gaseous TaCl3(NEtMe) (name: trichloro(ethylmethylamido)tantalum) was studied in binary-encounter-Bethe (BEB) theory on G0W0 levels//ωB97X-D3(BJ) (remark: not checked against measurements), where its ⟨σ_ion v⟩ for Maxwellian electrons at kT_e = 2 eV equals 9e-16 m³/s, its ⟨σ_ion v⟩ for Maxwellian electrons at kT_e = 3 eV equals 6.2e-15 m³/s, its ⟨σ_ion v⟩ for Maxwellian electrons at kT_e = 5 eV equals 3.8e-14 m³/s and its ⟨σ_ion v⟩ for Maxwellian electrons at kT_e = 10 eV equals 1.9e-13 m³/s.
gaseous SiO2 (name: silicon dioxide) was studied in binary-encounter-Bethe (BEB) theory on G0W0 levels//ωB97X-D3(BJ) (remark: not checked against measurements), where its ⟨σ_ion v⟩ for Maxwellian electrons at kT_e = 2 eV equals 4.8e-17 m³/s, its ⟨σ_ion v⟩ for Maxwellian electrons at kT_e = 3 eV equals 6e-16 m³/s, its ⟨σ_ion v⟩ for Maxwellian electrons at kT_e = 5 eV equals 5.3e-15 m³/s and its ⟨σ_ion v⟩ for Maxwellian electrons at kT_e = 10 eV equals 3.3e-14 m³/s.
gaseous Ru(O2CH) (name: (formato)ruthenium) was studied in binary-encounter-Bethe (BEB) theory on G0W0 levels//ωB97X-D3(BJ) (remark: not checked against measurements), where its ⟨σ_ion v⟩ for Maxwellian electrons at kT_e = 2 eV equals 6.6e-16 m³/s, its ⟨σ_ion v⟩ for Maxwellian electrons at kT_e = 3 eV equals 4.2e-15 m³/s, its ⟨σ_ion v⟩ for Maxwellian electrons at kT_e = 5 eV equals 2.2e-14 m³/s and its ⟨σ_ion v⟩ for Maxwellian electrons at kT_e = 10 eV equals 9.7e-14 m³/s.
Within binary-encounter-Bethe (BEB) theory on G0W0 levels//ωB97X-D3(BJ), gaseous SiCl3(NH2) (name: aminotrichlorosilane) (remark: not checked against measurements) is found to have a ⟨σ_ion v⟩ for Maxwellian electrons at kT_e = 2 eV of 2.4e-16 m³/s, a ⟨σ_ion v⟩ for Maxwellian electrons at kT_e = 3 eV of 2.4e-15 m³/s, a ⟨σ_ion v⟩ for Maxwellian electrons at kT_e = 5 eV of 1.8e-14 m³/s and a ⟨σ_ion v⟩ for Maxwellian electrons at kT_e = 10 eV of 1e-13 m³/s.
Within binary-encounter-Bethe (BEB) theory on G0W0 levels//ωB97X-D3(BJ), gaseous MePO3H2 (name: methylphosphonic acid) (remark: not checked against measurements) is found to have a ⟨σ_ion v⟩ for Maxwellian electrons at kT_e = 2 eV of 1.1e-16 m³/s, a ⟨σ_ion v⟩ for Maxwellian electrons at kT_e = 3 eV of 1.2e-15 m³/s, a ⟨σ_ion v⟩ for Maxwellian electrons at kT_e = 5 eV of 1e-14 m³/s and a ⟨σ_ion v⟩ for Maxwellian electrons at kT_e = 10 eV of 6.3e-14 m³/s.
gaseous Al(tBu)2 (name: bis(tert-butyl)aluminium) was studied in binary-encounter-Bethe (BEB) theory on G0W0 levels//ωB97X-D3(BJ) (remark: not checked against measurements), where its ⟨σ_ion v⟩ for Maxwellian electrons at kT_e = 2 eV equals 1.3e-15 m³/s, its ⟨σ_ion v⟩ for Maxwellian electrons at kT_e = 3 eV equals 8.1e-15 m³/s, its ⟨σ_ion v⟩ for Maxwellian electrons at kT_e = 5 eV equals 4.4e-14 m³/s and its ⟨σ_ion v⟩ for Maxwellian electrons at kT_e = 10 eV equals 2.1e-13 m³/s.
gaseous TiCl(OH) (name: chloro(hydroxo)titanium) was studied in binary-encounter-Bethe (BEB) theory on G0W0 levels//ωB97X-D3(BJ) (remark: not checked against measurements), where its ⟨σ_ion v⟩ for Maxwellian electrons at kT_e = 2 eV equals 4.1e-16 m³/s, its ⟨σ_ion v⟩ for Maxwellian electrons at kT_e = 3 eV equals 2.8e-15 m³/s, its ⟨σ_ion v⟩ for Maxwellian electrons at kT_e = 5 eV equals 1.6e-14 m³/s and its ⟨σ_ion v⟩ for Maxwellian electrons at kT_e = 10 eV equals 7.5e-14 m³/s.
gaseous PCl2(hmds) (name: (bis(trimethylsilyl)amino)dichlorophosphine) was studied in binary-encounter-Bethe (BEB) theory on Hartree-Fock orbitals with an ωB97M-V threshold (remark: not checked against measurements), where its ⟨σ_ion v⟩ for Maxwellian electrons at kT_e = 2 eV equals 6e-16 m³/s, its ⟨σ_ion v⟩ for Maxwellian electrons at kT_e = 3 eV equals 5.4e-15 m³/s, its ⟨σ_ion v⟩ for Maxwellian electrons at kT_e = 5 eV equals 3.9e-14 m³/s and its ⟨σ_ion v⟩ for Maxwellian electrons at kT_e = 10 eV equals 2.2e-13 m³/s.
gaseous CoF(CO) (name: carbonylfluorocobalt) was studied in binary-encounter-Bethe (BEB) theory on G0W0 levels//ωB97X-D3(BJ) (remark: not checked against measurements), where its ⟨σ_ion v⟩ for Maxwellian electrons at kT_e = 2 eV equals 1.5e-16 m³/s, its ⟨σ_ion v⟩ for Maxwellian electrons at kT_e = 3 eV equals 1.2e-15 m³/s, its ⟨σ_ion v⟩ for Maxwellian electrons at kT_e = 5 eV equals 8.2e-15 m³/s and its ⟨σ_ion v⟩ for Maxwellian electrons at kT_e = 10 eV equals 4.6e-14 m³/s.
Within binary-encounter-Bethe (BEB) theory on G0W0 levels//ωB97X-D3(BJ), gaseous Ge(OH)(dmap) (name: (1-dimethylamino-2-propoxo)(hydroxo)germanium) (remark: not checked against measurements) is found to have a ⟨σ_ion v⟩ for Maxwellian electrons at kT_e = 2 eV of 7.1e-16 m³/s, a ⟨σ_ion v⟩ for Maxwellian electrons at kT_e = 3 eV of 5.2e-15 m³/s, a ⟨σ_ion v⟩ for Maxwellian electrons at kT_e = 5 eV of 3.2e-14 m³/s and a ⟨σ_ion v⟩ for Maxwellian electrons at kT_e = 10 eV of 1.6e-13 m³/s.
Within binary-encounter-Bethe (BEB) theory on G0W0 levels//ωB97X-D3(BJ), gaseous Ni(PH3) (name: (phosphine)nickel) (remark: not checked against measurements) is found to have a ⟨σ_ion v⟩ for Maxwellian electrons at kT_e = 2 eV of 1.8e-15 m³/s, a ⟨σ_ion v⟩ for Maxwellian electrons at kT_e = 3 eV of 7.3e-15 m³/s, a ⟨σ_ion v⟩ for Maxwellian electrons at kT_e = 5 eV of 2.8e-14 m³/s and a ⟨σ_ion v⟩ for Maxwellian electrons at kT_e = 10 eV of 1e-13 m³/s.
gaseous Ti(O)H (name: hydridooxotitanium) was studied in binary-encounter-Bethe (BEB) theory on Hartree-Fock orbitals with an ωB97M-V threshold (remark: not checked against measurements; its ionization threshold is unsure), where its ⟨σ_ion v⟩ for Maxwellian electrons at kT_e = 2 eV equals 2.6e-16 m³/s, its ⟨σ_ion v⟩ for Maxwellian electrons at kT_e = 3 eV equals 1.9e-15 m³/s, its ⟨σ_ion v⟩ for Maxwellian electrons at kT_e = 5 eV equals 1.1e-14 m³/s and its ⟨σ_ion v⟩ for Maxwellian electrons at kT_e = 10 eV equals 4.9e-14 m³/s.
Within binary-encounter-Bethe (BEB) theory on G0W0 levels//ωB97X-D3(BJ), gaseous Sn(SiMe3)Cl3 (name: trichloro(trimethylsilyl)tin) (remark: not checked against measurements) is found to have a ⟨σ_ion v⟩ for Maxwellian electrons at kT_e = 2 eV of 5.4e-16 m³/s, a ⟨σ_ion v⟩ for Maxwellian electrons at kT_e = 3 eV of 5.1e-15 m³/s, a ⟨σ_ion v⟩ for Maxwellian electrons at kT_e = 5 eV of 3.6e-14 m³/s and a ⟨σ_ion v⟩ for Maxwellian electrons at kT_e = 10 eV of 1.9e-13 m³/s.
gaseous PtO(OH)2 (name: dihydroxooxoplatinum) was studied in binary-encounter-Bethe (BEB) theory on G0W0 levels//ωB97X-D3(BJ) (remark: not checked against measurements), where its ⟨σ_ion v⟩ for Maxwellian electrons at kT_e = 2 eV equals 2.2e-16 m³/s, its ⟨σ_ion v⟩ for Maxwellian electrons at kT_e = 3 eV equals 1.9e-15 m³/s, its ⟨σ_ion v⟩ for Maxwellian electrons at kT_e = 5 eV equals 1.3e-14 m³/s and its ⟨σ_ion v⟩ for Maxwellian electrons at kT_e = 10 eV equals 7.2e-14 m³/s.
gaseous PH(NEtMe)2 (name: bis(ethylmethylamino)phosphine) was studied in binary-encounter-Bethe (BEB) theory on Hartree-Fock orbitals with an ωB97M-V threshold (remark: not checked against measurements), where its ⟨σ_ion v⟩ for Maxwellian electrons at kT_e = 2 eV equals 7.5e-16 m³/s, its ⟨σ_ion v⟩ for Maxwellian electrons at kT_e = 3 eV equals 5.2e-15 m³/s, its ⟨σ_ion v⟩ for Maxwellian electrons at kT_e = 5 eV equals 3.1e-14 m³/s and its ⟨σ_ion v⟩ for Maxwellian electrons at kT_e = 10 eV equals 1.6e-13 m³/s.
gaseous ZrF4(NHMe2) (name: (dimethylamine)tetrafluorozirconium) was studied in binary-encounter-Bethe (BEB) theory on G0W0 levels//ωB97X-D3(BJ) (remark: not checked against measurements), where its ⟨σ_ion v⟩ for Maxwellian electrons at kT_e = 2 eV equals 9.3e-17 m³/s, its ⟨σ_ion v⟩ for Maxwellian electrons at kT_e = 3 eV equals 1.2e-15 m³/s, its ⟨σ_ion v⟩ for Maxwellian electrons at kT_e = 5 eV equals 1.2e-14 m³/s and its ⟨σ_ion v⟩ for Maxwellian electrons at kT_e = 10 eV equals 8.2e-14 m³/s.
Within binary-encounter-Bethe (BEB) theory on G0W0 levels//ωB97X-D3(BJ), gaseous CoMe(CO)4 (name: tetracarbonyl(methyl)cobalt) (remark: not checked against measurements) is found to have a ⟨σ_ion v⟩ for Maxwellian electrons at kT_e = 2 eV of 4.1e-16 m³/s, a ⟨σ_ion v⟩ for Maxwellian electrons at kT_e = 3 eV of 2.9e-15 m³/s, a ⟨σ_ion v⟩ for Maxwellian electrons at kT_e = 5 eV of 1.9e-14 m³/s and a ⟨σ_ion v⟩ for Maxwellian electrons at kT_e = 10 eV of 1.1e-13 m³/s.
Within binary-encounter-Bethe (BEB) theory on G0W0 levels//ωB97X-D3(BJ), gaseous GaMe2(OiPr) (name: isopropoxodimethylgallium) (remark: not checked against measurements) is found to have a ⟨σ_ion v⟩ for Maxwellian electrons at kT_e = 2 eV of 3.9e-16 m³/s, a ⟨σ_ion v⟩ for Maxwellian electrons at kT_e = 3 eV of 3.5e-15 m³/s, a ⟨σ_ion v⟩ for Maxwellian electrons at kT_e = 5 eV of 2.5e-14 m³/s and a ⟨σ_ion v⟩ for Maxwellian electrons at kT_e = 10 eV of 1.3e-13 m³/s.
Within binary-encounter-Bethe (BEB) theory on Hartree-Fock orbitals with an ωB97M-V threshold, gaseous AsH(OiPr)2 (name: diisopropoxyarsine) (remark: not checked against measurements) is found to have a ⟨σ_ion v⟩ for Maxwellian electrons at kT_e = 2 eV of 3.4e-16 m³/s, a ⟨σ_ion v⟩ for Maxwellian electrons at kT_e = 3 eV of 3.1e-15 m³/s, a ⟨σ_ion v⟩ for Maxwellian electrons at kT_e = 5 eV of 2.3e-14 m³/s and a ⟨σ_ion v⟩ for Maxwellian electrons at kT_e = 10 eV of 1.4e-13 m³/s.
gaseous Zr(MeCp)2 (name: bis(methylcyclopentadienyl)zirconium) was studied in binary-encounter-Bethe (BEB) theory on G0W0 levels//ωB97X-D3(BJ) (remark: not checked against measurements), where its ⟨σ_ion v⟩ for Maxwellian electrons at kT_e = 2 eV equals 5.3e-15 m³/s, its ⟨σ_ion v⟩ for Maxwellian electrons at kT_e = 3 eV equals 2.1e-14 m³/s, its ⟨σ_ion v⟩ for Maxwellian electrons at kT_e = 5 eV equals 8.5e-14 m³/s and its ⟨σ_ion v⟩ for Maxwellian electrons at kT_e = 10 eV equals 3.3e-13 m³/s.
gaseous Zn(NHtBu)2 (name: bis(tert-butylamido)zinc) was studied in binary-encounter-Bethe (BEB) theory on G0W0 levels//ωB97X-D3(BJ) (remark: not checked against measurements), where its ⟨σ_ion v⟩ for Maxwellian electrons at kT_e = 2 eV equals 9.3e-16 m³/s, its ⟨σ_ion v⟩ for Maxwellian electrons at kT_e = 3 eV equals 6.7e-15 m³/s, its ⟨σ_ion v⟩ for Maxwellian electrons at kT_e = 5 eV equals 4.1e-14 m³/s and its ⟨σ_ion v⟩ for Maxwellian electrons at kT_e = 10 eV equals 2.1e-13 m³/s.
gaseous Rh(NMe2)2 (name: bis(dimethylamido)rhodium) was studied in binary-encounter-Bethe (BEB) theory on Hartree-Fock orbitals with an ωB97M-V threshold (remark: not checked against measurements; its ionization threshold is unsure), where its ⟨σ_ion v⟩ for Maxwellian electrons at kT_e = 2 eV equals 9.5e-16 m³/s.
gaseous Mo(CO)3(PF3) (name: tricarbonyl(trifluorophosphine)molybdenum) was studied in binary-encounter-Bethe (BEB) theory on G0W0 levels//ωB97X-D3(BJ) (remark: not checked against measurements), where its ⟨σ_ion v⟩ for Maxwellian electrons at kT_e = 2 eV equals 8.4e-16 m³/s, its ⟨σ_ion v⟩ for Maxwellian electrons at kT_e = 3 eV equals 5.1e-15 m³/s, its ⟨σ_ion v⟩ for Maxwellian electrons at kT_e = 5 eV equals 2.7e-14 m³/s and its ⟨σ_ion v⟩ for Maxwellian electrons at kT_e = 10 eV equals 1.3e-13 m³/s.
gaseous TaCl4(OEt) (name: tetrachloro(ethoxo)tantalum) was studied in binary-encounter-Bethe (BEB) theory on G0W0 levels//ωB97X-D3(BJ) (remark: not checked against measurements), where its ⟨σ_ion v⟩ for Maxwellian electrons at kT_e = 2 eV equals 4.3e-16 m³/s, its ⟨σ_ion v⟩ for Maxwellian electrons at kT_e = 3 eV equals 4.3e-15 m³/s, its ⟨σ_ion v⟩ for Maxwellian electrons at kT_e = 5 eV equals 3.1e-14 m³/s and its ⟨σ_ion v⟩ for Maxwellian electrons at kT_e = 10 eV equals 1.7e-13 m³/s.